DFT results

| Crystal | Space group | System | Method | Bulk modulus [GPa] |
|---|---|---|---|---|
| La6InGa2 | P-62m, No. 189 | - | PET-OMat-S (machine-learned potential) | 39 |
| Zr3CrAl2C2 | P3m1, No. 156 | - | PET-OMat-S (machine-learned potential) | 124 |
| La3ScPt4 | P4/mmm, No. 123 | keeping the Ca3ScPt4 lattice | SevenNet-0 (machine-learned potential) | 135 |
| C6H23N3NiO7Se | P-1, No. 2 | - | rVV10 | 20 |
| Ti8Fe6CoIr | I4/mmm, No. 139 | - | PET-OMat-S (machine-learned potential) | 180 |
| CoCu3 | Cmmm, No. 65 | - | PET-OMat-S (machine-learned potential) | 154 |
| Sc2PAlO6 | R3 | - | SevenNet-l3i5 (machine-learned potential) | 113 |
| In5NPSb3 | Cm, No. 8 | - | SevenNet-l3i5 (machine-learned potential) | 41 |
| NaAgIn2Se4 | Aem2, No. 39 | - | PET-MAD-S 1.6 (machine-learned potential) | 36 |
| TaMn3Pd12 | P4/mmm, No. 123 | - | SevenNet-0 (machine-learned potential) | 125 |
| Sc2AsSb | P63/mmc | - | MACE-MPA-0 (machine-learned potential) | 72 |
| Zn5SeTe4 | I-4m2, No. 119 | - | HSE06 hybrid DFT | 50 |